Crystal	Case	Method	Remark	Infrared intensity gained (per cell, as that of one line of the same height) [km/mol]
low-cristobalite SiO2(101) (single-silanol coverage: 4.9 nm⁻²)	gain peak (mostly the bend of OH bonded to Hf and Si) in the infrared difference spectrum (after less before, reacting groups only, field normal to the surface, 20 cm-1 line width) of the step O-HfCl3* + H2 → O-HfHCl2* + HCl (earlier: HfCl4 binds at O-H and loses Cl as HCl), 1.6 nm² surface cell	r²SCAN+rVV10	not checked against measurements; the product may have lower forms	140